Computed values

transition-state theory on rev-vdW-DF2//r²SCAN+rVV10 run on methylated amorphous SiO2 (a model of SiOCH), with 2.8 Si-CH3 and 1.4 OH per nm², reaction O-[C3H9Si]* + Ta(NtBu)(NMe2)3 → O-Ta(NtBu)(NMe2)2* + [C3H9Si]NMe2 (Ta(NtBu)(NMe2)3 = (tert-butylimido)tris(dimethylamido)tantalum) at a full inhibitor layer of (dimethylamino)trimethylsilane (bound by SiMe3(NMe2) + H* → SiC3H9* + C2H7N; 0.7 per nm²), 1.45 nm² cell, gas at 10 Pa (remark: not checked against measurements; from a constrained structure, not a true saddle; one patch of a glass that a learned potential made; the slab may have a lower form; with estimated vibrations) finished: log10 of the site-normalized net reaction rate in s⁻¹ at 150 °C, with competing channels neglected = -16.8, log10 of the site-normalized net reaction rate in s⁻¹ at 250 °C, with competing channels neglected = -14.3, log10 of the site-normalized net reaction rate in s⁻¹ at 350 °C, with competing channels neglected = -12.5
harmonic transition-state theory on RPBE//rev-vdW-DF2 run on reaction H2* + Br* → HBr* + H* on Si-terminated hexagonal MoSi2(10-11) (remark: DFT didn't follow the whole path) finished: log₁₀(k_−1/s⁻¹), reverse step, per site with θ = 1 for each reacting adsorbate, T = 300 °C = 7.0
ωB97M-V//r²SCAN+rVV10 run on fluorinated m-HfO2(-111) (18.3 F/nm²) with adsorbed N2H4, coverage 0.76 per nm², intact (remark: not checked against measurements; the surface is metastable, as it has a lower form; a bond of the surface opens) finished: adsorption energy (negative if bound) = -1.66 eV
r²SCAN+rVV10 run on clean ruthenium (0001) surface, reaction RuO4 → RuO3* + O* at a full inhibitor layer of butyl(dimethylamino)dimethylsilane (bound by SiMe2(nBu)(NMe2) → SiC8H20N* + ½ H2; 1.9 per nm²), less one molecule per cell,, 1.57 nm² cell (remark: an unconfirmed saddle) finished: q_Bader of the reacting O atom at the transition state = -0.97 e
PBEsol run on HfO2 (Pca2₁) doped with Si at 6.25% of the cation sublattice, (111) film at -1% biaxial strain, one quasi-random Hf30Si2O64 cell (remark: not checked against measurements) finished: a lattice parameter = 5.260 angstrom, b = 4.967 angstrom, lattice constant c = 5.004 angstrom
r2SCAN run on beta-Si3N4 (space group P63/m), P on Si's site next to interstitial O, charge -1, atom: N with 1 P at 1.69 Å and 2 Si at 1.76 to 1.77 Å, 1.7 Å from the defect finished: net Bader charge on N in the ground state = -2.23 e, defect-induced change in the Bader charge on nitrogen = 0.08 e
LDA run on Hf0.5Zr0.5O2 (Pca2₁) doped with Si at 6.25% of the cation sublattice, clamped to the polar phase's (001) plane at -1% biaxial strain, in its own lowest orientation, one quasi-random Hf15Zr15Si2O64 cell (remark: not checked against measurements) finished: minimum pseudocubic lattice parameter = 4.929 angstrom, middle pseudocubic lattice parameter = 5.002 angstrom, longest pseudocubic lattice constant = 5.174 angstrom
scalar-relativistic Hartree-Fock run on single gas-phase pair of neutral H and P atoms, lowest electronic state found, head-on collision, by centre-of-mass energy (remark: not checked against measurements) finished: turning-point distance for a collision energy of 1000 eV = 0.1139 angstrom, turning-point distance for a collision energy of 3000 eV = 0.0518 angstrom